DFT results

N12 gives Cu2HgGeSeTe3 (space group Cm, monoclinic) a density of electronic states g(E) within roughly 0.2 eV on either side of the Fermi level of 0.068 states/eV per atom.